YO (space group Fm-3m) | r2SCAN | formation energy per atom: -2.99 eV per atom
chalcopyrite zinc silicon nitride, temperature: 300 | Boltzmann equation in r²SCAN | isotropic average of the lattice thermal conductivity at room temperature at the r2SCAN level: 54.0 W/(m·K) | r2SCAN BTE phonon thermal conductivity κ_ph in the direction of poorest heat conduction at room temperature: 52.08 W/(m·K) | highest-to-lowest directional ratio of lattice thermal conductivity κ_l at room temperature obtained by solving the BTE with r2SCAN force constants: 1.11 | mean relative phonon linewidth at room temperature (BTE, r2SCAN): 0.70 % | Wigner coherence term as a fraction of the total lattice thermal conductivity at room temperature (r2SCAN, Boltzmann transport): 0.34 %
orthorhombic YMoB4 (space group Pbam, no. 55), (110) surface | r²SCAN+rVV10 | γ_surf: 3.02 J m-2
tetragonal PbTh2O2 (space group I4/mmm, no. 139) | r2SCAN | magnetization M: 0.00 μB per atom